First-principles data

r²SCAN, of the electrons alone, at long wavelengths predicts that Li4Ge3Te6 [C2] has a birefringence magnitude of 0.529 and an index of refraction of 3.182.